compound, space group, case, method, total magnetic moment per atom [μ_B/atom]
V4CoSe8, C2/m, on the lattice of Ti4CoSe8, HISS, 0.54